Computed values

We ran RPBE on the asymmetric 45.0° grain boundary (4 -4 1)/(-1 -14 10) (Σ99) in bcc Mo (remark: not checked against measurements) and found that its grain boundary energy is 1.99 J/m².
We ran PBEsol on the Σ11 [1-10] asymmetric tilt boundary with (995)/(-3 -3 13) boundary planes in FCC Cu (remark: the same calculation in r2SCAN missed its lab check; may depend on the cell's size) and found that its grain boundary energy is 0.712 J/m².
When the (2 -3 5)//(-1 0 -1) asymmetric boundary (104°) in MnP-structured NiSi is calculated with RPBE (remark: not checked against measurements; may depend on the cell's size), the grain boundary energy is 0.83 J/m².
When a (012) twin in C54-type TiSi2 (cell setting with a < b < c) is calculated with PBEsol (remark: not checked against measurements), the grain boundary energy is 1.509 J/m².
We ran RPBE on the Σ41 (540)[001] symmetric tilt grain boundary in CsCl-type IrAl (remark: not checked against measurements; a lower structure may exist; may depend on the cell's size) and found that its grain boundary energy is 1.083 J/m².
When the (334)[1-10] symmetric tilt grain boundary in C11b MoSi2 is calculated with PBEsol (remark: not checked against measurements), the grain boundary energy is 2.168 J/m².
When the Σ31 (7-32)[11-2] symmetric tilt grain boundary in bcc Nb is calculated with PBEsol (remark: the same calculation in r2SCAN missed its lab check), the grain boundary energy is 1.125 J/m².
When the Σ9 (111)/(-1-15)[1-10] asymmetric tilt grain boundary in CsCl-type RuAl is calculated with PBEsol (remark: not checked against measurements), the grain boundary energy is 1.824 J/m².